Calculations on a Ge-on-Au substitution in AuIn₂ (Fm3̄m, no. 225) (1 in 8) with HSEsol yield a mean density of states in a window of roughly ±0.4 eV centred on E_F of 0.303 states/eV per atom.

Calculations on a neutral Nb monovacancy in CrNb₂Pt₉ (P4/mmm, no. 123) (24-atom cell) with optPBE-vdW yield a mean density of states in a window of roughly ±0.4 eV centred on E_F of 0.826 states/eV per atom, a spin polarization near E_F of 34.98 %, a net magnetic moment of the simulation cell (spin only) of 6.251 μB and a max. atomic spin moment m_s of 3.171 μB.

With HSE06, we obtain for a Hg-on-Ga substitution in GaPtSr (P6₃/mmc, no. 194) (1 in 8) a mean density of states in a window of roughly ±0.4 eV centred on E_F of 0.465 states/eV per atom.

Calculations on a neutral La monovacancy in Ge₂LaMgPt (I4̄m2, no. 119) (25-atom cell) with AM05 yield a mean density of states in a window of roughly ±0.4 eV centred on E_F of 0.323 states/eV per atom.

Calculations on CuGeNi₂O₆ (R3, no. 146) with PBEsol yield a mean density of states in a window of roughly ±0.4 eV centred on E_F of 0.697 states/eV per atom, a spin polarization near E_F of 0.17 % and a max. atomic spin moment m_s of 0.834 μB.

With SG4, we obtain for a neutral Au monovacancy (site 1 of 7) in Au₁₄CuIn (Amm2, no. 38) (32-atom cell) a mean density of states in a window of roughly ±0.4 eV centred on E_F of 0.298 states/eV per atom.

Calculations on cubic Laves phase Co₂Nb with MS-B86bl yield a mean density of states in a window of roughly ±0.4 eV centred on E_F of 1.423 states/eV per atom.

With r2SCAN+SOC, we obtain for a Zr-on-Sc substitution in Ga₂LaSc₂ (I4/mmm, no. 139) (1 in 10) a mean density of states in a window of roughly ±0.4 eV centred on E_F of 0.903 states/eV per atom.

With LDA, we obtain for a neutral O monovacancy (next to 4 Mg and 2 Mn) in CrMg₆MnO₈ (P4/mmm, no. 123) (32-atom cell) a mean density of states in a window of roughly ±0.4 eV centred on E_F of 0.144 states/eV per atom, a spin polarization near E_F of -22.25 %, a net magnetic moment of the simulation cell (spin only) of 16.84 μB and a max. atomic spin moment m_s of 4.517 μB.

With HSE06, we obtain for Ag substituting for Pd (site 4 of 4) in YPd9In2 (P4/mmm) (1 in 18) a mean density of states in a window of roughly ±0.4 eV centred on E_F of 0.340 states/eV per atom.

With SOGGA11, we obtain for a Rh-on-Co substitution (6-fold site) in Co₂In₄Sc₃ (P6̄, no. 174) (1 in 6) a mean density of states in a window of roughly ±0.4 eV centred on E_F of 0.600 states/eV per atom, a spin polarization near E_F of -8.93 %, a net magnetic moment of the simulation cell (spin only) of 0.762 μB and a max. atomic spin moment m_s of 0.583 μB.

Calculations on a Li-on-Cu substitution in CuSb₂Ti₅ (C2/c, no. 15) (1 in 4) with PBEsol yield a mean density of states in a window of roughly ±0.4 eV centred on E_F of 1.180 states/eV per atom.

Calculations on a Ru-on-Co substitution in CoFe₃Mn₂ (P3m1, no. 156) (1 in 6) with HSE06 yield a mean density of states in a window of roughly ±0.4 eV centred on E_F of 0.282 states/eV per atom, a spin polarization near E_F of -17.18 %, a net magnetic moment of the simulation cell (spin only) of 101.3 μB and a max. atomic spin moment m_s of 3.585 μB.

Calculations on Zr6Al2P (P-62m) with r2SCAN yield a mean density of states in a window of roughly ±0.4 eV centred on E_F of 0.912 states/eV per atom, a Hill shear modulus of 60.18 GPa, a VRH-averaged elastic modulus E of 154.5 GPa, a c11 of 196.3 GPa, a c12 of 58.69 GPa and a c13 of 100.5 GPa.

With WC, we obtain for TiCoSi (P-62m) a mean density of states in a window of roughly ±0.4 eV centred on E_F of 0.714 states/eV per atom.

With PBEsol, we obtain for a neutral Ba-on-La antisite defect in BaLaTe₂ (P4/mmm, no. 123) (32-atom cell) a mean density of states in a window of roughly ±0.4 eV centred on E_F of 0.475 states/eV per atom.

With PBEsol, we obtain for a neutral Y-on-Hf antisite defect in HfN₃Y₂ (P3̄m1, no. 164) (24-atom cell) a mean density of states in a window of roughly ±0.4 eV centred on E_F of 0.149 states/eV per atom.

With HISS, we obtain for a neutral Fe monovacancy (site 2 of 4) in CoFe₅Ge₆ (P2/m, no. 10) (24-atom cell) a mean density of states in a window of roughly ±0.4 eV centred on E_F of 0.276 states/eV per atom, a spin polarization near E_F of 1.88 %, a net magnetic moment of the simulation cell (spin only) of 26.04 μB and a max. atomic spin moment m_s of 2.897 μB.

Calculations on a neutral Zr-on-Pt antisite defect in Ga₃PtZr₂ (P6₃/mmc, no. 194) (36-atom cell) with HISS yield a mean density of states in a window of roughly ±0.4 eV centred on E_F of 0.544 states/eV per atom.

With BLYP, we obtain for a neutral Ga vacancy (7-fold site) in Sr3Ag2Ga7 (C2/m) (36-atom cell) a mean density of states in a window of roughly ±0.4 eV centred on E_F of 0.411 states/eV per atom.

Calculations on MnCo2Sn (Fm-3m) with TM yield a mean density of states in a window of roughly ±0.4 eV centred on E_F of 0.403 states/eV per atom, a spin polarization near E_F of 61.25 % and a max. atomic spin moment m_s of 3.159 μB. In experiments on it, the ordered moment is 3.6 μB (L2_1, for Mn).

Calculations on Ni₂Si₂Ti (I4/mmm, no. 139) with TPSS yield a mean density of states in a window of roughly ±0.4 eV centred on E_F of 0.670 states/eV per atom.

With PBEsol, we obtain for a neutral interstitial C atom in ScSn₂Zr₃ (P4̄m2, no. 115) (24-atom cell) a mean density of states in a window of roughly ±0.4 eV centred on E_F of 0.749 states/eV per atom.

Calculations on a neutral Nb vacancy in ZrNbCo4 (F-43m) (24-atom cell) with HSE06 yield a mean density of states in a window of roughly ±0.4 eV centred on E_F of 0.422 states/eV per atom, a spin polarization near E_F of 34.82 %, a net magnetic moment of the simulation cell (spin only) of 23.04 μB and a max. atomic spin moment m_s of 2.118 μB.